DFT-LDA run on Cu3SbSe4 (space group No. 31), bismuth at the selenium position (Bi_Se) (site 1 of 3), 1/16 substitution (remark: doubtful: it includes the strain energy of another functional's geometry) finished: substitutional energy = 0.99 eV
vdW-DF2 run on ordered In0.625Ga0.375Te (space group No. 139), neutral gallium vacancy defect (Vac_Ga) (site 2 of 2), 32-site supercell, all Δμ = 0 relative to the elemental phases (remark: doubtful: it includes the strain energy of another functional's geometry) finished: defect formation energy = 0.11 eV
HSE06 hybrid DFT run on AlAu2, (001)-cut slab, thickness of about 11 Å, with substitution of the outermost Au by Cu finished: calculated bandgap = 0.00 eV
r²SCAN+SOC run on In3Pd12Pt (space group No. 123), cadmium at the indium position (Cd_In) (site 1 of 2), 1/6 substitution finished: DOS within ~0.4 eV of E_F = 0.880 states/eV per atom
HSE06 hybrid DFT run on Li2Tl (space group Cmcm), Ag substituting for Tl, 1 in 12 finished: substitutional energy = 0.34 eV
HSEsol run on Ba2MgBi2 (space group Cmc21), (110) surface, 4.8 Å film finished: calculated bandgap = 1.32 eV
HSE06 hybrid DFT run on Ca3InNa3P4 (space group No. 186), strontium at the sodium position (Sr_Na), 1/12 substitution (remark: doubtful: the k-mesh, or the interpolation on it, may be too coarse) finished: calculated largest gap near E_F = 1.491 eV
r2SCAN meta-GGA run on Y4Ga2N, (001) film, about 15 Å thick (on the ordered crystal's own axes), with Sc for the outermost Y finished: work function = 3.04 eV
r2SCAN meta-GGA run on Cu2NbZn3 (space group No. 123), (110) surface, 6.0 Å slab finished: nearest-neighbor distance averaged over all atoms = 2.531 angstrom, film thickness measured between the outermost atomic centers = 4.398 angstrom, shortest interatomic contact = 2.470 angstrom
r2SCAN meta-GGA run on Cs2YbCl4 (space group I4/mmm) finished: cell volume per atom = 34.8 Å³ per atom
MS-B86bl run on hexagonal diamond Si (space group P63/mmc), V substituting for Si, 1 in 36 (remark: doubtful: it includes the strain energy of another functional's geometry) finished: substitutional energy = 3.13 eV
r²SCAN+D3(BJ) run on As2In4PSb (space group No. 121), (100) surface, 15.4 Å slab (remark: doubtful) finished: work function = 4.56 eV
r²SCAN+rVV10 run on Ge3Si (space group P21/m), (100) surface, 13.7 Å film, hydrogen-capped finished: E_vac − E_VBM = 4.48 eV
r2SCAN meta-GGA run on magnesium silicide (Mg2Si) (space group No. 189), (10-10) surface, 6.1 Å slab (remark: doubtful) finished: DOS within ~0.2 eV of E_F = 0.540 states/eV per atom
GW (G₀W₀@r²SCAN) run on CsCl2 (space group I4/mmm), neutral Cl vacancy (6-fold site), 30-atom cell finished: calculated largest gap near E_F = 3.368 eV, calculated energy gap between occupied and unoccupied states = 3.368 eV
r2SCAN meta-GGA run on CrRbSe2 (space group No. 166), (11-20) surface, 5.7 Å slab finished: magnetic moment per atom = 0.75 μB/atom
r2SCAN meta-GGA run on MoTa3 (space group No. 129) finished: DOS within ~0.4 eV of E_F = 1.059 states/eV per atom
r²SCAN+SOC run on SSb2Sc3 (space group No. 164), (11-20) surface, 3.9 Å slab finished: DOS within ~0.2 eV of E_F = 0.535 states/eV per atom
AM05 run on Ag7Al (space group No. 225), thallium at the aluminum position (Tl_Al), 1/4 substitution (remark: doubtful) finished: DOS within ~0.4 eV of E_F = 0.249 states/eV per atom
HSE06 hybrid DFT run on SeTeW (space group No. 59), neutral tellurium vacancy defect (Vac_Te), 24-site supercell finished: calculated largest gap near E_F = 0.860 eV, calculated energy gap between occupied and unoccupied states = 0.860 eV
HSE06 hybrid DFT run on NbSb4V (space group No. 8) finished: DOS within ~0.2 eV of E_F = 0.116 states/eV per atom
WC run on strontium stannate (SrSnO3) (space group No. 167), lead at the tin position (Pb_Sn), 1/8 substitution finished: calculated largest gap near E_F = 1.510 eV, calculated energy gap between occupied and unoccupied states = 1.510 eV; vs measured: undoped SrSnO3 (perovskite, Pnma): optical gap = 4.06 eV
r2SCAN meta-GGA run on Na3Ba3As2Bi, (10-10) film, about 7 Å thick (on the ordered crystal's own axes) finished: electron affinity χ = 1.78 eV
MS-PBEl run on ordered W0.25Mo0.75 (space group No. 225) finished: cell volume per atom = 15.6 Å³ per atom